Simulation summary

- ordered Cs0.5Rb0.5, (010)-cut slab, ~13 Å thick, indexed on the ordered crystal's axes, outermost Cs replaced by Ba: PBE+D3(BJ) work function 2.36 eV
- C1 Hf1 Mo1 N1 (P3m1), (11-20) surface, d_slab = 4.5 Å: GGA-PBE work function 3.82 eV
- Au-Ag compound AuAg (R-3m), (10-10) surface, d_slab = 5.9 Å: revPBE work function 4.63 eV
- titanium molybdenum nitride TiMoN2 (P-3m1), (10-10) surface, d_slab = 4.9 Å: GGA-PBE work function 4.38 eV
- ordered Ta0.5Nb0.5As0.5P0.5 (Imm2), (010) surface, d_slab = 5.1 Å: GGA-PBEsol work function 4.49 eV
- Na (P63/mmc), (0001) surface, 12.4 Å film: PBEsol+D3(BJ) work function 3.03 eV [experimental value: Na (phase not stated): work function = 2.75 eV (polycrystal or average over low-index faces)]
- TaNb3V2C6 (C2/m), (100) surface, 9.2 Å film: r²SCAN work function 4.08 eV
- calcium zirconium silicide CaZrSi2 (Amm2), (010) surface, d_slab = 4.1 Å: r²SCAN work function 3.62 eV
- Ta-W-Mo compound TaWMo2 (Cmm2), (010) surface, d_slab = 6.8 Å: LDA work function 4.59 eV
- Li3Ga2 (R-3m), (0001) surface, 9.2 Å film: LDA work function 4.19 eV
- P1 Te2 Ti2 (R-3m), freestanding sheet, 1 monolayer: r²SCAN+D3(BJ) work function 5.01 eV
- CuAl3 (P-3m1), (10-10) surface, 4.8 Å film: GGA-PBEsol work function 4.30 eV
- In-Sn compound In5Sn (C2/m), (010) surface, d_slab = 3.4 Å: GGA-PBEsol work function 4.08 eV
- WMo2Ni2 (C2/m), (100) surface, 15.9 Å film: RPBE work function 4.08 eV
- Co2AlPb2 (P-3m1), (10-10) surface, 3.5 Å film: RPBE work function 4.02 eV
- ordered Si0.5Ge0.5C (P4/mmm), (110) surface, d_slab = 4.2 Å: GGA-PBEsol work function 4.65 eV